Relaxed structures from a DFT study of an O vacancy near the interface of amorphous HfO2 on amorphous SiO2 (model 2)

They can include metastable forms and reference structures, such as a clean host or a free molecule. Learned potentials proposed many of the starting structures, and made any amorphous part.

A reaction's end (H2Hf40O149Si35), relaxed in r2SCAN:
226
Lattice="11 0 0 0 11 0 0 0 24.807" pbc="T T T"
O 3.17 1.69 0.029
O 2.55 5.829 0.079
Hf 7.783 1.768 0.285
O 5.018 9.422 0.426
O 7.312 8.039 0.455
O 2.477 9.872 0.461
Hf 1.459 0.723 0.664
O 0.816 7.613 0.762
O 8.794 3.323 1.015
Hf 6.732 4.519 1.085
O 5.399 6.143 1.145
Hf 8.684 9.278 1.282
O 4.627 3.832 1.537
Hf 10.601 4.17 1.52
O 0.343 2.197 1.609
O 8.365 0.252 1.677
Hf 4.565 1.852 1.656
Hf 3.468 5.536 1.79
Hf 5.518 8.035 1.79
O 6.606 2.221 1.999
O 3.463 7.743 2.027
Hf 1.646 8.707 2.147
O 1.631 4.476 2.224
O 0.661 10.624 2.196
O 9.88 8.459 2.537
O 2.771 1.203 2.57
O 7.584 5.28 2.618
O 6.944 9.304 2.744
O 5.167 0.296 2.909
O 10.36 5.507 3.021
Hf 7.138 0.392 3.283
Hf 0.644 1.34 3.505
O 5.752 7.213 3.707
O 1.2 7.336 3.752
O 3.281 5.613 3.86
Hf 1.303 5.088 4.096
Hf 10.042 7.246 4.061
O 2.319 9.627 4.106
Hf 3.655 0.2 4.322
O 10.949 3.175 4.279
Hf 7.082 5.573 4.468
O 10.17 0.745 4.74
O 7.603 1.789 4.651
O 5.522 4.343 4.723
O 4.492 1.967 4.924
O 7.861 10.152 4.921
O 1.93 1.274 5.013
O 8.242 7.26 5.018
Hf 6.457 8.625 4.964
O 4.902 9.879 5.197
O 10.651 8.824 5.314
O 8.064 4.1 5.38
O 0.045 6.002 5.529
Hf 9.407 2.623 5.599
Hf 1.633 8.457 5.574
O 2.314 4.19 5.676
Hf 4.172 5.44 5.804
Hf 6.209 2.692 5.853
Hf 9.475 10.379 6.134
O 6.095 6.468 6.157
O 2.953 7.068 6.191
Hf 2.929 2.42 6.325
H 3.542 0.434 6.431
H 2.765 9.568 6.805
O 5.951 0.947 6.978
O 4.541 3.523 7
O 6.232 8.847 6.997
O 8.858 1.101 7.07
O 9.966 3.804 7.206
Hf 0.017 5.564 7.433
O 8.814 8.972 7.522
Hf 4.721 10.229 7.463
O 0.231 10.232 7.573
O 7.112 3.242 7.729
Hf 7.383 7.301 7.674
O 0.905 7.569 7.733
O 1.776 2.079 7.894
O 4.341 5.765 7.934
O 9.332 6.495 8.039
O 1.787 5.056 8.246
Hf 2.878 6.96 8.392
Hf 7.246 1.208 8.621
Hf 10.383 8.572 8.696
O 6.977 5.502 8.812
Hf 1.386 0.168 8.942
Hf 5.312 4.16 8.854
Hf 8.672 4.251 8.915
O 3.92 8.628 8.86
O 3.426 0.38 8.96
O 5.97 10.598 9.055
Hf 1.472 3.446 9.486
O 10.662 4.609 9.491
O 7.075 8.019 9.463
O 5.751 2.278 9.585
O 8.706 2.41 9.678
O 0.383 1.672 9.871
O 3.478 3.479 9.941
O 10.345 10.135 10.096
O 1.711 9.515 10.176
O 7.999 0.067 10.31
O 2.885 6.718 10.441
O 10.649 7.47 10.403
O 5.199 5.253 10.575
Hf 4.351 1.248 10.654
Hf 6.523 9.566 10.711
O 8.617 5.36 10.777
Hf 9.724 1.005 10.883
Hf 6.815 6.446 10.946
Hf 3.487 8.645 10.941
O 4.58 10.305 11.213
O 1.433 4.476 11.269
O 5.323 7.929 11.317
Hf 10.565 5.412 11.41
Hf 3.433 4.983 11.635
O 2.647 1.587 11.681
Hf 0.23 8.995 11.718
O 7.915 8.091 11.763
O 5.867 1.312 12.047
O 9.906 3.372 11.96
O 0.331 0.397 12.23
O 8.54 1.353 12.689
O 0.27 7.056 12.726
O 2.106 8.965 12.702
O 6.552 5.921 12.845
O 7.14 10.143 12.819
Si 1.615 1.181 12.867
O 4.694 4.007 12.87
Si 6.988 0.78 13.001
O 9.739 9.456 12.969
Si 8.876 2.948 13.115
O 7.402 3.535 13.145
Si 8.251 8.9 13.102
O 2.69 5.999 13.236
Si 6.108 4.514 13.462
O 0.265 4.926 13.739
O 1.184 2.467 13.761
Si 1.233 6.276 13.818
O 2.39 0.226 13.936
Si 2.307 9.649 14.191
O 9.681 3.009 14.524
Si 0.236 3.496 14.539
O 7.93 8.17 14.488
O 6.786 1.077 14.557
O 3.67 9.019 14.751
O 6.062 4.544 15.084
O 1.091 9.372 15.242
O 1.25 6.839 15.343
O 8.348 5.812 15.675
Si 6.054 0.476 15.849
Si 8.471 7.439 15.826
O 5.922 9.882 15.757
O 4.562 1.091 16.011
O 0.74 3.852 16.024
O 9.978 7.925 16.037
Si 4.612 8.974 16.047
Si 0.569 8.101 16.126
Si 7.166 4.812 16.219
O 5.101 7.472 16.331
O 7.724 3.418 16.814
O 6.93 0.917 17.132
O 2.638 2.46 17.052
O 7.573 7.851 17.116
O 3.822 9.513 17.345
Si 4.081 1.853 17.365
Si 1.361 3.357 17.424
O 6.434 5.526 17.473
Si 6.171 7.103 17.497
Si 6.856 2.421 17.746
O 0.912 8.249 17.708
O 5.283 2.872 17.761
O 0.16 2.587 18.214
O 1.912 4.511 18.439
O 3.937 0.822 18.601
Si 3.615 10.259 18.764
O 5.58 7.516 18.906
Si 0.842 9.058 19.135
O 7.456 2.361 19.218
O 2.101 10.045 19.214
O 10.569 10.061 19.24
O 9.638 4.342 19.554
Si 10.605 3.028 19.677
O 4.572 9.683 19.92
Si 2.078 4.402 20.063
O 8.179 10.922 20.137
Si 5.229 8.265 20.274
Si 8.161 1.511 20.383
O 9.745 1.891 20.412
O 9.054 8.472 20.45
Si 9.49 10.011 20.445
O 3.531 3.862 20.519
O 7.873 6.215 20.502
O 0.832 8.11 20.453
O 0.916 3.376 20.573
O 1.861 5.826 20.74
Si 9.095 5.195 20.825
O 6.572 8.524 21.106
O 4.282 7.314 21.159
Si 7.927 7.67 21.233
O 10.316 6.084 21.343
Si 0.754 6.793 21.399
O 5.965 4.145 21.616
O 7.363 1.914 21.726
Si 4.385 3.96 21.892
O 10.085 10.375 21.898
O 8.575 4.203 21.992
Si 7.211 3.413 22.348
O 4.237 2.488 22.616
O 3.921 5.285 22.728
Si 4.336 6.878 22.723
O 8.279 7.539 22.81
O 1.048 7 22.97
O 3.906 10.764 23.209
O 5.829 6.954 23.31
Si 10.039 10.821 23.449
O 3.524 8.079 23.492
O 8.883 0.915 23.738
Si 4.275 1.278 23.675
O 0.459 0.487 23.839
O 6.923 3.257 23.936
Si 7.294 7.007 23.975
Si 3.745 9.491 24.272
Si 1.092 6.419 24.504
O 9.711 9.596 24.466
O 7.724 5.609 24.573
O 5.571 1.221 24.685
O 0.001 5.224 24.75

A reaction's end (H2Hf40O149Si35), relaxed in r2SCAN:
226
Lattice="11 0 0 0 11 0 0 0 24.807" pbc="T T T"
O 3.162 1.679 0.056
Hf 7.745 1.765 0.324
O 7.281 8.023 0.501
O 4.995 9.371 0.457
O 2.457 9.875 0.471
Hf 1.442 0.723 0.679
O 0.792 7.626 0.763
O 8.747 3.336 1.055
Hf 6.685 4.507 1.117
O 5.359 6.162 1.167
Hf 8.649 9.264 1.3
O 4.587 3.836 1.48
Hf 10.577 4.178 1.486
O 0.327 2.205 1.625
O 8.277 0.22 1.712
Hf 4.543 1.854 1.697
Hf 3.407 5.534 1.654
Hf 5.443 8.03 1.859
O 6.569 2.259 2.037
O 3.401 7.753 1.993
O 1.593 4.494 2.176
Hf 1.588 8.709 2.18
O 0.66 10.643 2.216
O 9.934 8.5 2.502
O 2.759 1.23 2.607
O 7.456 5.303 2.673
O 6.881 9.219 2.841
O 5.154 0.284 2.942
O 10.32 5.499 2.985
Hf 7.112 0.385 3.351
Hf 0.691 1.361 3.53
O 3.262 5.674 3.687
O 1.197 7.354 3.775
O 5.458 7.179 3.915
Hf 10.095 7.268 4.02
Hf 1.294 5.124 4.064
O 2.278 9.707 4.172
O 0.028 3.192 4.34
Hf 3.671 0.24 4.401
Hf 7.205 5.557 4.563
O 10.2 0.751 4.749
O 7.612 1.804 4.683
O 8.256 7.319 4.838
O 4.513 2.064 4.86
O 7.857 10.172 4.942
O 5.564 4.447 4.994
Hf 6.457 8.614 5.037
O 1.961 1.302 5.057
O 10.611 8.841 5.294
O 4.897 9.885 5.257
O 8.167 4.106 5.395
Hf 4.272 5.948 5.426
O 10.985 5.948 5.501
Hf 9.46 2.603 5.641
O 2.465 4.418 5.625
Hf 1.583 8.738 5.759
Hf 6.19 2.673 5.92
Hf 9.463 10.388 6.126
O 6.261 6.692 6.161
O 3.004 7.361 6.169
Hf 2.932 2.609 6.277
H 3.681 0.573 6.446
H 2.786 9.808 6.895
O 6.099 0.886 6.992
O 8.953 1.108 7.106
O 6.327 8.976 7.065
O 4.577 3.106 7.245
O 9.997 3.802 7.24
Hf 0.046 5.559 7.41
O 0.394 10.131 7.413
Hf 4.769 10.292 7.493
O 4.383 5.667 7.637
O 8.889 9.008 7.568
O 7.165 3.268 7.744
O 0.981 7.52 7.735
O 1.768 2.107 7.819
Hf 7.45 7.401 7.762
O 9.393 6.542 8.042
O 1.828 5.02 8.199
Hf 2.977 6.86 8.309
Hf 7.285 1.232 8.679
Hf 10.481 8.548 8.697
Hf 1.44 0.177 8.848
Hf 5.342 4.161 8.8
O 7.017 5.556 8.797
O 3.964 8.585 8.801
Hf 8.704 4.275 8.936
O 3.435 0.405 8.973
O 5.921 10.709 9.181
Hf 1.508 3.436 9.463
O 10.702 4.635 9.489
O 7.078 8.095 9.523
O 5.851 2.344 9.662
O 8.774 2.421 9.688
O 0.454 1.655 9.844
O 3.507 3.477 9.928
O 10.41 10.167 10.012
O 1.722 9.488 10.094
O 8.056 0.058 10.32
O 2.913 6.684 10.366
O 10.665 7.487 10.41
O 5.196 5.303 10.51
Hf 4.408 1.248 10.638
O 8.644 5.376 10.782
Hf 6.508 9.614 10.802
Hf 9.784 1.001 10.863
Hf 6.825 6.464 10.946
Hf 3.495 8.622 10.858
O 4.533 10.293 11.25
O 1.465 4.47 11.253
O 5.33 7.941 11.327
Hf 10.606 5.41 11.411
Hf 3.468 4.966 11.602
O 2.721 1.608 11.701
Hf 0.277 9.012 11.696
O 7.92 8.086 11.796
O 5.943 1.227 12.02
O 9.952 3.386 11.959
O 0.393 0.389 12.202
O 8.607 1.347 12.7
O 0.322 7.059 12.712
O 2.138 8.968 12.663
O 4.74 3.967 12.816
O 6.561 5.901 12.83
Si 1.671 1.181 12.857
O 9.784 9.453 12.945
O 7.2 10.142 12.872
Si 7.058 0.78 13.021
Si 8.922 2.95 13.109
O 7.438 3.516 13.121
Si 8.302 8.889 13.118
O 2.743 5.998 13.204
Si 6.137 4.485 13.437
O 0.323 4.927 13.732
O 1.209 2.453 13.762
Si 1.291 6.277 13.798
O 2.426 0.217 13.931
Si 2.335 9.638 14.161
O 9.716 3.03 14.522
Si 0.278 3.501 14.537
O 7.989 8.165 14.506
O 6.808 1.107 14.563
O 3.683 8.998 14.743
O 6.083 4.51 15.06
O 1.102 9.358 15.198
O 1.315 6.836 15.326
O 8.359 5.789 15.668
O 5.93 9.895 15.735
Si 6.062 0.489 15.844
Si 8.509 7.41 15.836
O 4.571 1.105 16.009
O 0.773 3.86 16.026
O 10.024 7.869 16.042
Si 4.628 8.977 16.037
Si 0.61 8.09 16.102
Si 7.172 4.793 16.208
O 5.133 7.483 16.33
O 7.732 3.409 16.822
O 6.931 0.912 17.137
O 2.648 2.468 17.078
O 7.611 7.829 17.124
O 3.837 9.516 17.335
Si 4.091 1.855 17.372
Si 1.371 3.368 17.437
O 6.433 5.518 17.452
Si 6.197 7.099 17.495
O 0.948 8.27 17.681
Si 6.86 2.415 17.754
O 5.291 2.875 17.769
O 0.16 2.597 18.212
O 1.908 4.519 18.466
O 3.955 0.816 18.602
Si 3.627 10.253 18.759
O 5.612 7.508 18.909
Si 0.853 9.059 19.116
O 7.449 2.346 19.23
O 2.112 10.046 19.213
O 10.569 10.045 19.252
O 9.606 4.322 19.553
Si 10.592 3.021 19.674
O 4.584 9.671 19.912
Si 2.068 4.395 20.092
O 8.178 10.9 20.128
Si 5.244 8.256 20.274
Si 8.162 1.488 20.382
O 9.746 1.869 20.399
O 0.838 8.083 20.41
O 3.515 3.836 20.544
O 7.858 6.208 20.529
O 9.066 8.456 20.498
Si 9.49 9.998 20.459
O 0.893 3.376 20.582
Si 9.076 5.177 20.829
O 1.864 5.809 20.8
O 6.576 8.52 21.122
O 4.289 7.305 21.154
O 10.309 6.062 21.322
Si 7.926 7.659 21.27
Si 0.732 6.796 21.385
O 5.967 4.105 21.611
O 7.378 1.884 21.735
Si 4.388 3.938 21.905
O 10.058 10.393 21.918
O 8.57 4.184 22.004
Si 7.212 3.382 22.356
O 4.24 2.474 22.649
O 3.945 5.275 22.732
Si 4.33 6.876 22.721
O 8.265 7.52 22.849
O 0.961 7.081 22.954
O 3.917 10.75 23.241
O 5.812 6.966 23.326
O 3.505 8.074 23.484
Si 10.009 10.827 23.472
Si 4.274 1.265 23.711
O 8.866 0.929 23.784
O 0.434 0.479 23.862
O 6.909 3.233 23.942
Si 7.265 7.001 24.013
Si 3.723 9.471 24.295
Si 1.014 6.459 24.467
O 9.659 9.6 24.484
O 7.678 5.594 24.606
O 5.562 1.202 24.733
O 10.927 5.263 24.718
O 2.474 5.834 24.775

A reaction's end (Hf40O149Si35), relaxed in r2SCAN:
224
Lattice="11 0 0 0 11 0 0 0 24.807" pbc="T T T"
O 3.122 1.667 0.024
Hf 7.714 1.766 0.318
O 4.966 9.376 0.439
O 7.247 8.022 0.491
O 2.432 9.886 0.456
Hf 1.402 0.719 0.675
O 0.74 7.675 0.693
O 8.705 3.337 1.05
Hf 6.64 4.505 1.099
O 5.318 6.158 1.147
Hf 8.609 9.267 1.299
O 4.541 3.83 1.451
Hf 10.529 4.195 1.474
Hf 4.508 1.847 1.649
O 0.281 2.205 1.622
Hf 3.364 5.536 1.633
O 8.233 0.224 1.715
Hf 5.404 8.027 1.837
O 6.522 2.258 2.023
O 3.371 7.744 1.957
O 1.549 4.484 2.152
Hf 1.547 8.688 2.156
O 0.648 10.647 2.229
O 9.891 8.513 2.503
O 2.73 1.246 2.596
O 7.38 5.288 2.675
O 6.839 9.22 2.834
O 5.106 0.293 2.914
O 10.236 5.48 2.99
Hf 7.061 0.382 3.351
Hf 0.664 1.386 3.525
O 1.147 7.235 3.574
O 3.253 5.652 3.673
O 5.407 7.209 3.911
Hf 1.255 5.149 4.024
Hf 10.109 7.292 4.03
O 2.278 9.632 4.166
Hf 3.597 0.181 4.342
O 0.005 3.198 4.354
Hf 7.182 5.537 4.567
O 7.556 1.789 4.693
O 10.191 0.761 4.757
O 8.245 7.308 4.836
O 7.883 10.155 4.91
O 4.456 1.916 5.036
O 5.508 4.439 5.004
Hf 6.461 8.61 5.01
O 1.956 1.321 5.054
O 10.708 8.886 5.258
O 4.969 9.988 5.267
O 8.131 4.085 5.405
Hf 4.247 6.008 5.413
O 10.972 5.968 5.49
Hf 9.442 2.592 5.648
O 2.417 4.513 5.653
Hf 1.646 8.945 5.949
Hf 6.17 2.677 5.953
O 6.249 6.679 6.141
Hf 9.467 10.36 6.101
Hf 2.904 2.703 6.233
O 3.069 7.512 6.202
O 6.055 0.911 7.031
O 6.384 8.947 7.037
O 8.935 1.074 7.098
O 10.024 3.79 7.219
O 4.539 3.14 7.261
Hf 0.083 5.548 7.391
O 0.426 10.106 7.442
O 8.956 8.954 7.541
Hf 4.867 10.257 7.503
O 4.384 5.695 7.631
O 7.163 3.265 7.742
Hf 7.494 7.367 7.736
O 1.003 7.525 7.73
O 1.826 2.169 7.8
O 9.407 6.47 8.04
O 1.85 5.031 8.247
Hf 2.982 6.867 8.322
Hf 1.683 0.205 8.689
Hf 7.314 1.239 8.696
Hf 10.516 8.567 8.745
O 3.938 8.661 8.742
Hf 5.342 4.162 8.804
O 7.021 5.548 8.785
Hf 8.729 4.287 8.921
O 3.628 0.489 8.991
O 6.077 10.607 9.114
Hf 1.514 3.417 9.498
O 10.723 4.604 9.492
O 7.166 8.075 9.505
O 5.886 2.356 9.692
O 8.832 2.425 9.651
O 0.528 1.567 9.782
O 3.528 3.476 9.964
O 1.703 9.562 10.04
O 10.271 10.04 10.147
O 8.052 0.135 10.372
O 2.938 6.762 10.376
O 10.739 7.431 10.414
O 5.194 5.337 10.485
Hf 4.433 1.356 10.745
Hf 9.84 0.997 10.842
O 8.659 5.382 10.773
Hf 3.504 8.719 10.822
Hf 6.571 9.609 10.783
Hf 6.839 6.472 10.925
O 5.335 7.974 11.25
O 4.603 10.355 11.212
O 1.494 4.509 11.253
Hf 10.628 5.43 11.399
Hf 3.48 5.023 11.603
O 2.696 1.648 11.735
Hf 0.262 9.008 11.723
O 7.932 8.088 11.806
O 9.99 3.374 11.938
O 5.938 1.294 12.121
O 0.388 0.386 12.22
O 2.166 9.004 12.623
O 8.633 1.357 12.697
O 0.339 7.065 12.736
O 4.751 3.968 12.776
O 6.536 5.921 12.809
Si 1.657 1.186 12.884
O 7.222 10.152 12.87
Si 7.096 0.788 13.047
O 9.803 9.405 13.021
Si 8.938 2.962 13.078
O 7.461 3.549 13.066
Si 8.302 8.883 13.142
O 2.76 6.011 13.227
Si 6.147 4.488 13.404
O 0.339 4.923 13.73
O 1.184 2.438 13.802
Si 1.302 6.272 13.815
O 2.433 0.221 13.94
Si 2.351 9.638 14.143
O 9.694 3.065 14.511
Si 0.259 3.509 14.549
O 7.939 8.154 14.515
O 6.886 1.089 14.603
O 3.703 8.997 14.714
O 6.095 4.49 15.027
O 1.113 9.337 15.164
O 1.314 6.819 15.347
O 8.355 5.78 15.663
O 5.931 9.899 15.749
Si 8.496 7.402 15.834
Si 6.082 0.49 15.857
O 4.59 1.123 15.984
O 0.743 3.865 16.039
O 10.012 7.872 16.007
Si 4.628 8.976 16.024
Si 0.599 8.089 16.086
Si 7.167 4.781 16.19
O 5.132 7.483 16.315
O 7.718 3.4 16.819
O 2.635 2.457 17.055
O 7.608 7.811 17.133
O 6.915 0.909 17.174
Si 4.085 1.855 17.348
O 3.807 9.507 17.308
Si 1.358 3.354 17.434
O 6.411 5.504 17.425
Si 6.185 7.086 17.486
O 0.916 8.289 17.665
Si 6.843 2.423 17.765
O 5.272 2.883 17.766
O 0.154 2.578 18.216
O 1.899 4.507 18.454
O 3.952 0.806 18.57
Si 3.602 10.249 18.732
O 5.588 7.488 18.897
Si 0.824 9.078 19.099
O 7.428 2.372 19.242
O 2.082 10.069 19.182
O 10.539 10.059 19.245
O 9.585 4.314 19.539
Si 10.576 3.017 19.672
O 4.546 9.652 19.887
Si 2.049 4.398 20.08
O 8.147 10.91 20.122
Si 5.213 8.243 20.257
Si 8.139 1.497 20.384
O 9.726 1.87 20.403
O 0.815 8.098 20.387
O 3.497 3.843 20.533
O 7.832 6.207 20.508
O 9.034 8.461 20.482
Si 9.457 10.003 20.45
O 0.873 3.383 20.58
Si 9.051 5.176 20.809
O 1.842 5.82 20.766
O 4.262 7.294 21.143
O 6.545 8.514 21.105
O 10.284 6.07 21.286
Si 7.897 7.657 21.253
Si 0.707 6.802 21.353
O 5.942 4.112 21.608
O 7.354 1.889 21.737
Si 4.363 3.941 21.896
O 10.021 10.39 21.913
O 8.545 4.192 21.992
Si 7.187 3.39 22.351
O 4.21 2.471 22.626
O 3.913 5.272 22.73
Si 4.301 6.873 22.711
O 8.235 7.516 22.833
O 0.934 7.079 22.92
O 3.888 10.741 23.212
O 5.785 6.963 23.314
O 3.475 8.071 23.473
Si 9.971 10.827 23.466
Si 4.237 1.256 23.68
O 8.837 0.939 23.778
O 0.398 0.472 23.857
O 6.878 3.238 23.935
Si 7.238 7.001 24.001
Si 3.692 9.472 24.278
Si 0.965 6.477 24.44
O 9.61 9.606 24.479
O 7.649 5.597 24.602
O 5.528 1.199 24.701
O 10.872 5.289 24.709
O 2.419 5.843 24.764

A reaction's end (H2Hf40O149Si35), relaxed in HSE06:
226
Lattice="11 0 0 0 11 0 0 0 24.807" pbc="T T T"
O 3.174 1.683 0.024
O 2.554 5.822 0.074
Hf 7.794 1.766 0.272
O 7.305 8.039 0.443
O 5.011 9.421 0.424
O 2.478 9.872 0.448
Hf 1.464 0.723 0.664
O 0.827 7.608 0.758
O 8.805 3.316 1.005
Hf 6.73 4.51 1.085
O 5.4 6.133 1.153
Hf 8.679 9.277 1.264
O 4.628 3.826 1.534
Hf 10.608 4.169 1.516
Hf 4.573 1.848 1.644
O 0.351 2.194 1.617
O 8.361 0.248 1.666
Hf 3.469 5.53 1.786
Hf 5.522 8.029 1.781
O 6.611 2.22 1.974
O 3.471 7.734 2.017
Hf 1.665 8.706 2.133
O 1.63 4.478 2.223
O 0.678 10.624 2.197
O 9.859 8.452 2.522
O 2.781 1.199 2.566
O 7.576 5.25 2.625
O 6.938 9.31 2.73
O 5.176 0.315 2.919
O 10.366 5.5 3.025
Hf 7.147 0.387 3.279
Hf 0.649 1.337 3.507
O 5.764 7.217 3.697
O 1.198 7.342 3.735
O 3.274 5.611 3.858
Hf 10.049 7.251 4.046
Hf 1.299 5.079 4.094
O 2.341 9.613 4.093
Hf 3.662 0.198 4.323
O 10.955 3.168 4.284
Hf 7.079 5.572 4.47
O 10.17 0.75 4.742
O 7.594 1.784 4.651
O 5.517 4.346 4.742
O 4.487 1.963 4.941
O 7.867 10.143 4.91
O 1.938 1.262 5.011
O 8.248 7.252 4.993
Hf 6.459 8.619 4.967
O 4.909 9.881 5.205
O 10.661 8.833 5.302
O 8.043 4.087 5.389
O 0.063 6.02 5.524
Hf 9.399 2.62 5.599
Hf 1.637 8.445 5.551
O 2.323 4.185 5.671
Hf 4.16 5.432 5.805
Hf 6.204 2.691 5.86
O 6.099 6.493 6.144
Hf 9.475 10.378 6.131
O 2.944 7.062 6.195
Hf 2.928 2.413 6.329
H 3.535 0.427 6.444
H 2.756 9.564 6.801
O 5.949 0.951 6.993
O 4.534 3.519 7.004
O 6.242 8.855 7.001
O 8.852 1.103 7.058
O 9.961 3.812 7.197
Hf 0.01 5.568 7.427
O 8.827 8.958 7.512
Hf 4.731 10.231 7.471
O 0.218 10.239 7.587
O 7.099 3.246 7.744
Hf 7.382 7.306 7.684
O 0.896 7.566 7.74
O 1.775 2.079 7.902
O 4.336 5.762 7.925
O 9.316 6.474 8.031
O 1.778 5.06 8.242
Hf 2.871 6.958 8.387
Hf 7.237 1.221 8.632
Hf 10.387 8.584 8.701
O 6.964 5.508 8.814
Hf 5.3 4.162 8.86
Hf 8.666 4.263 8.91
O 3.912 8.628 8.853
Hf 1.381 0.173 8.95
O 3.416 0.376 8.977
O 5.968 10.605 9.068
Hf 1.465 3.454 9.486
O 10.657 4.613 9.485
O 7.098 8.027 9.473
O 5.738 2.282 9.592
O 8.709 2.413 9.671
O 0.388 1.679 9.881
O 3.467 3.489 9.95
O 10.351 10.147 10.102
O 1.701 9.504 10.173
O 8.003 0.075 10.309
O 2.888 6.725 10.438
O 10.64 7.482 10.406
O 5.194 5.254 10.577
Hf 4.35 1.24 10.664
Hf 6.529 9.569 10.722
O 8.614 5.371 10.762
Hf 9.721 1.013 10.883
Hf 6.809 6.451 10.947
Hf 3.487 8.652 10.927
O 4.586 10.301 11.223
O 1.425 4.491 11.261
O 5.324 7.934 11.299
Hf 10.558 5.42 11.403
Hf 3.428 4.99 11.635
O 2.653 1.574 11.7
Hf 0.231 8.997 11.72
O 7.898 8.094 11.783
O 5.879 1.303 12.038
O 9.888 3.398 11.969
O 0.329 0.399 12.229
O 8.542 1.364 12.694
O 0.27 7.049 12.721
O 2.102 8.972 12.706
O 6.554 5.915 12.841
O 7.153 10.153 12.824
Si 1.609 1.177 12.873
O 4.69 4.017 12.874
Si 6.994 0.787 13.002
O 9.739 9.451 12.968
Si 8.869 2.959 13.124
Si 8.252 8.904 13.112
O 7.392 3.53 13.161
O 2.683 6.002 13.236
Si 6.102 4.518 13.464
O 0.269 4.924 13.746
O 1.172 2.466 13.756
Si 1.229 6.274 13.816
O 2.365 0.226 13.953
Si 2.291 9.649 14.199
O 9.681 3.015 14.526
Si 0.235 3.496 14.54
O 7.944 8.183 14.502
O 6.77 1.079 14.551
O 3.653 9.03 14.765
O 6.056 4.557 15.084
O 1.074 9.364 15.243
O 1.236 6.839 15.339
O 8.334 5.823 15.687
Si 6.05 0.482 15.849
Si 8.466 7.445 15.842
O 5.909 9.892 15.756
O 4.563 1.099 16.026
O 0.745 3.84 16.024
O 9.973 7.918 16.071
Si 0.562 8.096 16.132
Si 4.601 8.988 16.054
Si 7.153 4.823 16.223
O 5.086 7.487 16.336
O 7.712 3.433 16.817
O 6.939 0.924 17.118
O 2.651 2.476 17.063
O 7.557 7.857 17.12
Si 4.084 1.855 17.38
Si 1.366 3.36 17.426
O 3.825 9.529 17.354
O 6.413 5.536 17.469
Si 6.156 7.111 17.496
Si 6.862 2.42 17.744
O 0.925 8.245 17.708
O 5.29 2.862 17.782
O 0.17 2.586 18.214
O 1.906 4.515 18.442
O 3.919 0.827 18.613
Si 3.618 10.262 18.777
O 5.571 7.518 18.906
Si 0.851 9.042 19.138
O 7.478 2.348 19.206
O 2.114 10.02 19.237
O 10.582 10.047 19.241
O 9.652 4.34 19.555
Si 10.616 3.025 19.675
O 4.592 9.694 19.92
Si 2.08 4.398 20.063
O 8.2 10.919 20.137
Si 5.235 8.271 20.272
Si 8.177 1.506 20.375
O 9.757 1.889 20.406
O 0.83 8.089 20.448
Si 9.508 10.009 20.448
O 3.532 3.859 20.514
O 7.889 6.217 20.491
O 9.064 8.475 20.465
O 0.925 3.368 20.57
O 1.862 5.815 20.747
Si 9.102 5.192 20.821
O 6.582 8.515 21.098
O 4.285 7.327 21.157
Si 7.935 7.665 21.231
O 10.321 6.073 21.351
Si 0.756 6.782 21.402
O 5.962 4.13 21.611
O 7.371 1.912 21.71
Si 4.383 3.957 21.885
O 10.109 10.381 21.894
O 8.569 4.2 21.978
Si 7.213 3.405 22.335
O 4.227 2.489 22.613
O 3.928 5.287 22.713
Si 4.337 6.88 22.715
O 8.272 7.524 22.806
O 1.051 6.993 22.97
O 3.909 10.764 23.203
O 5.825 6.949 23.308
Si 10.044 10.821 23.444
O 3.53 8.081 23.484
O 8.879 0.902 23.723
Si 4.274 1.277 23.667
O 0.454 0.495 23.847
O 6.936 3.252 23.923
Si 7.287 6.999 23.972
Si 3.748 9.491 24.264
Si 1.099 6.414 24.503
O 9.713 9.595 24.455
O 7.717 5.609 24.578
O 5.569 1.225 24.67
O 0.009 5.223 24.75
